{"compound": "SrTiO3(001) (tetragonal, TiO2-terminated), starting from the bare surface, with 5.0 O per square nanometre exchanged for 2 F apiece", "system": "cell area 1.21 nm²", "method": "r²SCAN+rVV10", "remark": "a rebuilt layer, which a real surface needn't reach; from a provisional projection; the slab may be too thin", "mean ICOHP of the intact back bonds to O before the modification (surface Sr bonded to 1 F of the added atoms) [eV]": -0.57, "mean ICOHP of the intact back bonds to O after the modification (surface Sr bonded to 1 F of the added atoms) [eV]": -0.54}
{"compound": "initially bare rutile GeO2(110), after replacing 0.9 O per nm² by 2 Cl each", "system": "1.07 nm² cell", "method": "r²SCAN+rVV10", "remark": "from a provisional projection; sensitive to the slab's thickness", "mean ICOHP of the intact back bonds to O before the modification (surface Ge bonded to 1 Cl of the added atoms) [eV]": -5.55, "mean ICOHP of the intact back bonds to O after the modification (surface Ge bonded to 1 Cl of the added atoms) [eV]": -5.54}